Computed values

Tsu-Esaki tunnelling with the PBEsol/HSE06 barrier and PBEsol band mass gives the HKMG stack (NbN gate, 2.5 nm HfO2 HK, 0.4 nm SiO2 IL, O plane containing 3 N) a log10 gate leakage of -4.59 A/cm².

Tsu-Esaki tunnelling with the PBEsol/HSE06 barrier and PBEsol band mass predicts that TiN/2.1 nm HfO2/0.7 nm SiO2 (cap plane: 1 Al + 2 Zr, O-plane vacancies: 3, contact-plane vacancies: 4) has a log10 gate leakage of -5.30 A/cm².

Tsu-Esaki tunnelling with the PBEsol/HSE06 barrier and PBEsol band mass gives TaC metal gate on 2.75 nm HfO2 over a 0.5 nm SiO2 interfacial layer (3 N incorporated in the O plane, 1 Nb and 3 Ru in the contact plane) a log10 gate leakage of -7.60 A/cm².

Tsu-Esaki tunnelling with the PBEsol/HSE06 barrier and PBEsol band mass gives WC/HfO2/SiO2 (t_HfO2 = 2.8 nm, t_SiO2 = 0.4 nm) a log10 gate leakage of -5.05 A/cm².

Tsu-Esaki tunnelling with the PBEsol/HSE06 barrier and PBEsol band mass predicts that ZrN/1.8 nm HfO2/0.7 nm SiO2 (cap plane: 1 Al + 1 Y, O-plane vacancies: 3, contact-plane vacancies: 4) has a log10 gate leakage of -4.64 A/cm².

Tsu-Esaki tunnelling with the PBEsol/HSE06 barrier and PBEsol band mass gives HfN on 1.8 nm HfO2 and 0.7 nm SiO2, cap plane with 1 Al and 1 Sc, oxygen plane with 3 vacant, contact plane with 4 vacant a log10 gate leakage of -4.81 A/cm².